{"formula": "W2Mo2S7Se", "sg": "P3m1", "case": "+2% biaxial strain in the (0001) plane, other dimensions held", "xc": "PBE+D3(BJ)", "E_strained − E_unstrained [meV/atom]": 11.72, "direction-averaged in-plane stress σ_ip (positive for tension) [GPa]": 5.320}
{"formula": "WHfS4", "sg": "P-6m2", "case": "on the lattice of WMoS4", "xc": "DFT (LDA)", "electronic density of states near the Fermi level (within about 0.2 eV) [states/eV per atom]": 0.175}